Simulation summary

At the HSE06 on r²SCAN+rVV10 geometries level, a ZrSSe (Se-Zr-S from the bottom) on SnS₂ bilayer in AbC BcA stacking (sites lettered from the bottom, anions in capitals, strained to a common lattice) (remark: not checked against measurements) shows an E_v(Γ) vs. top-surface vacuum level of -6.336 eV, a contribution of layer 1 from the bottom to the valence band maximum of 0.00 %, a contribution of layer 2 from the bottom to the valence band maximum of 100 %, an E_CBM at M w.r.t. the vacuum above the top surface of -5.083 eV, a layer-resolved CBM weight (layer 1, numbered bottom to top) of 28 % and a layer-resolved CBM weight (layer 2, numbered bottom to top) of 72 %. According to optB86b-vdW, monolayer H-MoTe₂ on a polar CuBiP₂S₆ monolayer (√3×√3 on 1×1 cells, rotated by 30°, the polar layer strained to fit, the polar layer's dipole away from H-MoTe2, which lies on its side without the Cu) (remark: not checked against measurements) has an energy of the valence band top measured from the vacuum level above of -5.037 eV and an E_CBM w.r.t. the vacuum above the top surface of -4.134 eV. At the rev-vdW-DF2 level, a bilayer of H-MoSTe (S-Mo-Te from the bottom) in AbA CbC stacking (sites lettered from the bottom, anions in capitals) (remark: not checked against measurements; rough, as the gap is nearly or fully closed) shows an energy of the valence band top measured from the vacuum level above of -3.588 eV and an E_CBM w.r.t. the vacuum above the top surface of -3.533 eV. At the rev-vdW-DF2 with spin-orbit coupling level, the bilayer with HfSe₂ below and HfSSe above, AbC AcB stacking, HfSSe layered S-Hf-Se from the bottom (sites lettered from the bottom, anions in capitals, strained to a common lattice) (remark: not checked against measurements) shows an E_v(Γ) vs. top-surface vacuum level of -5.362 eV, a contribution of layer 1 from the bottom to the valence band maximum of 99 %, a contribution of layer 2 from the bottom to the valence band maximum of 1 %, an E_CBM at M w.r.t. the vacuum above the top surface of -5.207 eV, a layer-resolved CBM weight (layer 1, numbered bottom to top) of 19 % and a layer-resolved CBM weight (layer 2, numbered bottom to top) of 81 %.